Simulation summary

r²SCAN+rVV10 gives the reaction HF(g) → F(surface) + 1/2 H2(g) on Ru(10-10) surface carrying 17.4 adsorbed fluorine atoms per nm², with no termination before adsorption (cell area 0.92 nm²) (remark: this method missed its lab check; a rebuilt layer, which a real surface needn't reach; its electronic state is in doubt; r2SCAN+rVV10's magnetism here may be an artefact) a mean energy of reaction for building up this coverage from zero of -0.20 eV.
DD-PBE0 on HSE06 geometries predicts that As on Ge's site next to a vacancy of Ge in diamond-cubic Ge (Fd-3m) (at the measured lattice, charge -2, spin 1/2, about Cs symmetry, nucleus: Ge with 4 Ge at 2.45 to 2.46 Å, 4.31 Å from the atom with the most spin, mean of 2 alike) (remark: probably depends on the cell's size; sensitive to the k-mesh) has a net unpaired spin inside the atomic Voronoi polyhedron of 0.016 electrons.
LAK ΔSCF on r²SCAN geometries gives a Ga atom (with a share of the trapped electrons; neighbours O at 1.85, 1.89 and 1.92 Å; nearest metal Ga at 2.41 Å; 5.18 Å from the defect) at interstitial H (charge -1; as a hydroxyl; nearest metals Ga at 2.4 Å, Ga at 2.6 Å, Ga at 2.8 Å, Ga at 2.8 Å and Ga at 2.9 Å) in amorphous Ga2O3 (remark: not checked against measurements; a learned potential made the glass; metals trap two of the electrons; without the cell's charged background, about 0.2 eV higher per unit of positive charge) a ΔBE(Ga 2p) relative to the Ga mean in the defect-free film of -0.43 eV.
PBE0-D3(BJ)/SMD//B3LYP-D4 gives the solution-phase reaction Si(OH)(CH$_{3}$)(OSiH$_{3}$)$_{2}$ + NH$_{2}$OH → CH$_{4}$ + Si(OH)(ONH$_{2}$)(OSiH$_{3}$)$_{2}$ (solvent: water) (1 M in pure H2O, no dissociation, no explicit solvent waters) (remark: checked against only a few measurements) a ΔG$_{rxn}$ at 25 °C of -76.0 kJ mol⁻¹.